Simulation summary

gaseous HfMe2, name: dimethylhafnium by r2SCAN-D4//ωB97X-D3(BJ) (remark: not checked against measurements) → anion vertical electron detachment energy (VEDE) 0.50 eV
gaseous Co(SiH3)(CO), name: carbonyl(silyl)cobalt by PBE0-D3(BJ)//ωB97X-D3(BJ) (remark: not checked against measurements; the double hybrid and the other functionals disagree) → anion vertical electron detachment energy (VEDE) 1.68 eV
gaseous Rh(NH2)2, name: diamidorhodium by B2GP-PLYP-D3(BJ)//ωB97X-D3(BJ) (remark: not checked against measurements; a ground state's spin is unsure; spin-contaminated) → anion vertical electron detachment energy (VEDE) 1.60 eV
gaseous InH3(NMe3), name: trihydrido(trimethylamine)indium by B2GP-PLYP-D3(BJ)//ωB97X-D3(BJ) (remark: not checked against measurements; the ion is at best metastable) → anion VDE (anion is a weakly bound complex of fragments) 1.26 eV
gaseous WF3(OH), name: trifluoro(hydroxo)tungsten by ωB97M-V//ωB97X-D3(BJ) (remark: not checked against measurements; spin-contaminated) → anion vertical electron detachment energy (VEDE) 2.07 eV
gaseous AgCl(PMe3), name: chloro(trimethylphosphine)silver by ωB97M-V//ωB97X-D3(BJ) (remark: not checked against measurements; the ion is at best metastable) → anion vertical electron detachment energy (VEDE) 0.74 eV
gaseous Pt(OAc), name: (acetato)platinum by ωB97M-V//ωB97X-D3(BJ) (remark: not checked against measurements; unsure, as CCSD(T) disagrees) → vertical photodetachment energy of the anion in its rearranged form 2.48 eV
gaseous Ta(NtBu)(NEt2), name: (tert-butylimido)(diethylamido)tantalum by ωB97M-V//ωB97X-D3(BJ) (remark: not checked against measurements; spin-contaminated) → anion vertical electron detachment energy (VEDE) 1.00 eV